Computed values

We ran PBEsol+SOC on Ca2HfFeO6 [Fm-3m] (on the lattice of Ba2HfFeO6) and found that its magnetic moment is 0.2 μB per atom. We ran HSE on MnIrO4 [P2/m] (remark: doubtful) and found that its magnetic moment is 0.3 μB per atom. We ran r2SCAN-L on GaCoNiRu [F$\bar{4}$3m] and found that its magnetic moment is 0.7 μB per atom. We ran r²SCAN on MnTi2Se4 [C2/m] (spins up-up-down) and found that its magnetic moment is 0.1 μB per atom. We ran r²SCAN on Fe$_{3}$CrTe$_{4}$ [P$\bar{4}$3m] (-3% biaxial strain in the (001) plane) and found that its magnetic moment is 1.4 μB per atom. When Pd$_{9}$Mn$_{7}$ [I4/mmm] is calculated with r²SCAN (remark: not the ground state), the magnetic moment is 2.0 μB per atom. When TiMnRh2 [P4/mmm] is calculated with r²SCAN (remark: not the ground state; doubtful: it relaxed to a cell whose proportions differ from the given one's by over 8%), the magnetic moment is 1.2 μB per atom. When SmAuGe [Cmc21] is calculated with r²SCAN, the magnetic moment is 0.0 μB per atom. When K2NiPbO4 [P2/m] (spins alternating (001) planes) is calculated with GGA-PBEsol, the magnetic moment is 0.0 μB per atom. When CoV [Pm$\bar{3}$m] (+3% uniaxial strain along [111]) is calculated with v2-sregTM, the magnetic moment is 1.0 μB per atom. When L12 PtFe$_{3}$ is calculated with optB88-vdW, the magnetic moment is 2.1 μB per atom. In the lab, it shows a saturation moment per atom of 2.2 μB (Cu3Au (L1_2) type, ordered, extrapolated to 0 K, magnetization). We ran PBEsol+SOC on CuCo$_{7}$ [Fm$\bar{3}$m] and found that its magnetic moment is 1.4 μB per atom. We ran SCAN+rVV10 on MnGeO2 [Cmc21] (+2% biaxial strain in the (010) plane) and found that its magnetic moment is 0.0 μB per atom. When NbCr$_{3}$Ag$_{2}$S$_{8}$ [R$\bar{3}$m] (spins parallel) is calculated with PBEsol+SOC, the magnetic moment is 0.6 μB per atom. When BaMnNiAs2 [I-4m2] (spins parallel) is calculated with HSE, the magnetic moment is 0.6 μB per atom. We ran LDA on Ag$_{2}$NiCo [P$\bar{6}$m2] and found that its magnetic moment is 0.5 μB per atom. We ran GGA-PBEsol on ZrMo2Mn [F-43m] (on the lattice of TiMo2Mn) and found that its magnetic moment is 0.0 μB per atom. When MnLa$_{2}$O$_{4}$ [Fmmm] is calculated with SOGGA, the magnetic moment is 0.6 μB per atom. We ran r2SCAN-L on Ni$_{3}$Pt$_{3}$FeMn [C2/m] and found that its magnetic moment is 1.2 μB per atom. When TiMnCrO6 [P312] (+3.6% shear strain between [0001] and [1-100]) is calculated with GGA-PBEsol (remark: not the ground state), the magnetic moment is 0.6 μB per atom. We ran HSE12s on Al$_{5}$Gd$_{3}$O$_{12}$ [Ia$\bar{3}$d] (on the lattice of Gd3Ga5O12) and found that its magnetic moment is 1.1 μB per atom. When Ru$_{5}$MnSi$_{4}$ [P4/mmm] is calculated with MS-B86bl (remark: not the ground state), the magnetic moment is 0.4 μB per atom. We ran SOGGA on Co$_{8}$Fe [I4/mmm] and found that its magnetic moment is 1.7 μB per atom. We ran SCAN on MnRaTeO$_{6}$ [P312] (at 6 GPa) and found that its magnetic moment is 0.3 μB per atom. We ran PBEsol+SOC on ReTe$_{2}$Cl$_{12}$ [P$\bar{1}$] and found that its magnetic moment is 0.2 μB per atom. We ran HSE on VPd3 [P63/mmc] and found that its magnetic moment is 0.5 μB per atom. We ran r²SCAN on RuNi5Cu2 [P-6m2] and found that its magnetic moment is 0.6 μB per atom. We ran PBEsol+SOC on MnNa$_{2}$F$_{6}$ [P$\bar{3}$1m] (spins alternating (11-20) planes) and found that its magnetic moment is 0.0 μB per atom. We ran MS0 on AlCr$_{3}$N$_{2}$ [P6$_{3}$/mmc] and found that its magnetic moment is 1.2 μB per atom. When VS$_{2}$ [Fd$\bar{3}$m] is calculated with LDA (VWN), the magnetic moment is 0.0 μB per atom. We ran PBEsol+SOC on CoSc$_{2}$Mg$_{2}$ [I4/mmm] (at 8 GPa) (remark: doubtful: the k-mesh, or the interpolation on it, may be too coarse) and found that its magnetic moment is 0.1 μB per atom. When Pd$_{5}$Co$_{3}$ [P4/mmm] (-1.5% biaxial strain in the (001) plane) is calculated with GGA-PBEsol, the magnetic moment is 0.9 μB per atom.